Computed values

[PET-MAD-S 1.6 (machine-learned potential)] AuLiCuPSe₄ (I-4), +1.5% uniaxial strain along [001] (remark: without LO-TO splitting): highest optical phonon frequency at Γ = 379 cm^-1